Formula & Space group & Method & Result \\
\hline
tetragonal ZrVSn & I4/mmm & DFT-r2SCAN & ρλ product along the least favorable axis 92.9 ×10⁻¹⁶ Ω m² \\
monoclinic Sr3Rh2Sb4 & C2/m & r2SCAN+rVV10 & ρλ product along the least favorable axis 126 ×10⁻¹⁶ Ω m² \\
hexagonal HfNb3S6 & P6322 & DFT-r2SCAN & ρλ product along the least favorable axis 101 ×10⁻¹⁶ Ω m²; current spin polarisation P 28 % \\
NdNiGe2 & Cmcm & DFT-r2SCAN & ρλ product along the least favorable axis 23.3 ×10⁻¹⁶ Ω m² \\
rhombohedral Ti2Co3Ge2 & R3m & DFT-r2SCAN & ρλ product along the least favorable axis 30.5 ×10⁻¹⁶ Ω m²; current spin polarisation P 100 % \\
hexagonal HfMn2 & P63/mmc & DFT-r2SCAN & ρλ product along the least favorable axis 36.9 ×10⁻¹⁶ Ω m² \\
tetragonal BaIn2Sn2 & I4/mmm & DFT-r2SCAN & ρλ product along the least favorable axis 83.5 ×10⁻¹⁶ Ω m² \\
Zr2GaN & P63/mmc & DFT-r2SCAN & ρλ product along the least favorable axis 19.9 ×10⁻¹⁶ Ω m² \\
BaIn3Bi & I4mm & r2SCAN+rVV10 & ρλ product along the least favorable axis 32.0 ×10⁻¹⁶ Ω m² \\
rhombohedral Sc2GeN & R-3m & DFT-r2SCAN & ρλ product along the least favorable axis 49.8 ×10⁻¹⁶ Ω m² \\
orthorhombic ZrFeCo & Imma & DFT-r2SCAN & ρλ product along the least favorable axis 14.5 ×10⁻¹⁶ Ω m²; current spin polarisation P 27 % \\
orthorhombic TiFeCoNi & Pmmm & DFT-r2SCAN & ρλ product along the least favorable axis 14.2 ×10⁻¹⁶ Ω m²; current spin polarisation P -45 % \\
orthorhombic Nb3BP & Cmcm & DFT-r2SCAN & ρλ product along the least favorable axis 15.5 ×10⁻¹⁶ Ω m² \\
trigonal AcScPd2Ga2 & P-3m1 & DFT-r2SCAN & ρλ product along the least favorable axis 17.1 ×10⁻¹⁶ Ω m² \\
rhombohedral Hf2BBi & R-3m & DFT-r2SCAN & ρλ product along the least favorable axis 22.5 ×10⁻¹⁶ Ω m² \\
tetragonal Ca6AuIn2 & P42/mnm & DFT-r2SCAN & ρλ product along the least favorable axis 89.3 ×10⁻¹⁶ Ω m² \\